Calculations on cyclo[CCCH2CH2CCCH2CH2]* + O* → cyclo[CCCH2CH2CCCH2CH]* + OH* on Ir(100) with RPBE//rev-vdW-DF2 yield an activation barrier from the separately adsorbed reactants of 1.16 eV.